r²SCAN run on CuKS in P63/mmc, neutral sulfur vacancy (V_S), 24-atom simulation cell, with respect to the elemental phases finished: formation energy = 3.73 eV
GGA-PBEsol run on Sr2CaPbS4 in P2/m, neutral S vacancy (next to 1 Ca, 2 Pb and 3 Sr), 32-atom cell, from the pure elements finished: formation energy = 3.64 eV
GGA-PBEsol run on Ni3Pt2Y in P6/mmm, neutral nickel-on-platinum antisite defect (Ni_Pt), 36-atom simulation cell, with respect to the elemental phases finished: formation energy = 0.70 eV
r2SCAN+D3(BJ) run on MoS3SeTa in P3m1, neutral sulfur vacancy (V_S) (site 6 of 6), 36-atom simulation cell, with respect to the elemental phases finished: formation energy = 3.08 eV
TM run on LuO6Sc2Y in R3, neutral scandium interstitial (Sc_i), 40-atom simulation cell, with respect to the elemental phases (remark: doubtful: it includes the strain energy of another functional's geometry) finished: formation energy = 3.46 eV
MS-PBEl run on CaCuAl in I4/mmm, neutral Ca vacancy, 30-atom cell, from the pure elements (remark: doubtful: it includes the strain energy of another functional's geometry) finished: formation energy = 2.48 eV
r²SCAN run on C3HfNbV in P3m1, neutral vanadium vacancy (Vac_V), 24-atom simulation cell, with respect to the elemental phases finished: formation energy = 5.90 eV
SevenNet-l3i5 (machine-learned potential) run on TiTaNbC3 in P3m1, neutral Ta vacancy (site 1 of 2), 48-atom cell, from the pure elements finished: formation energy = 5.20 eV
WC run on Ga5In2Sb7 in P1, neutral interstitial lithium atom (Li_i), 28-atom simulation cell, with respect to the elemental phases (remark: doubtful: it includes the strain energy of another functional's geometry) finished: formation energy = -0.28 eV
r2SCAN+SOC run on CuRhZn6 in Pmm2, neutral copper vacancy (V_Cu), 32-atom simulation cell, with respect to the elemental phases (remark: doubtful: it includes the strain energy of another functional's geometry) finished: formation energy = 0.62 eV
GGA-PBEsol run on GaIrMnRu in R3m, neutral ruthenium-on-gallium antisite defect (Ru_Ga), 32-atom simulation cell, with respect to the elemental phases finished: formation energy = 2.58 eV
PET-OMAD-S (machine-learned potential) run on Sb3SeZr5 in P63/mcm, neutral selenium interstitial (Se_i), 36-atom simulation cell, with respect to the elemental phases finished: formation energy = 3.31 eV
r²SCAN run on Cd5Hg2Se7 in P1, neutral mercury-on-cadmium antisite defect (Hg_Cd) (site 3 of 5), 28-atom simulation cell, with respect to the elemental phases finished: formation energy = 1.04 eV
HSE run on Al2C2Ti3W in P3m1, neutral tungsten-on-aluminum antisite defect (W_Al) (next to 6 Al and 6 Ti), 32-atom simulation cell, with respect to the elemental phases (remark: doubtful: it includes the strain energy of another functional's geometry) finished: formation energy = 2.43 eV
r2SCAN+SOC run on Ag3In5Sn in Cm, neutral silver vacancy (V_Ag) (next to 2 Ag, 6 In and 2 Sn), 27-atom simulation cell, with respect to the elemental phases (remark: doubtful: it includes the strain energy of another functional's geometry) finished: formation energy = -0.03 eV
r²SCAN run on Ba2CuGe3 in Fmmm, neutral germanium vacancy (V_Ge) (site 2 of 2), 24-atom simulation cell, with respect to the elemental phases finished: formation energy = 1.95 eV
HSE run on Ag5CuSc6 in Immm, neutral scandium vacancy (V_Sc) (next to 6 Ag, 2 Cu and 6 Sc), 24-atom simulation cell, with respect to the elemental phases (remark: doubtful: it includes the strain energy of another functional's geometry) finished: formation energy = 1.74 eV
PET-OMat-S (machine-learned potential) run on GeY2Zn3 in Fmmm, neutral germanium vacancy (V_Ge), 36-atom simulation cell, with respect to the elemental phases finished: formation energy = 2.40 eV
PBEsol+D3(BJ) run on Cl6KNaSn2 in R3, neutral potassium vacancy (V_K), 40-atom simulation cell, with respect to the elemental phases (remark: doubtful: it includes the strain energy of another functional's geometry) finished: formation energy = 3.88 eV
HSE run on IrNi3Si2 in Pmc21, neutral iridium vacancy (V_Ir), 24-atom simulation cell, with respect to the elemental phases (remark: doubtful: it includes the strain energy of another functional's geometry) finished: formation energy = 1.67 eV
r²SCAN run on Al2CuGaHf3Rh2 in Cm, neutral hafnium-on-rhodium antisite defect (Hf_Rh), 27-atom simulation cell, with respect to the elemental phases finished: formation energy = 4.09 eV
PET-MAD-S 1.6 (machine-learned potential) run on LaPdSn in P31m, neutral palladium-on-tin antisite defect (Pd_Sn), 27-atom simulation cell, with respect to the elemental phases finished: formation energy = 0.54 eV
HSE run on potassium tantalate (KTaO3) in C2/m, neutral potassium vacancy (V_K), 30-atom simulation cell, with respect to the elemental phases finished: formation energy = 4.25 eV
PET-OMAD-S (machine-learned potential) run on ZrCu4Al8 in Immm, neutral Al vacancy (14-fold site), 26-atom cell, from the pure elements finished: formation energy = 0.78 eV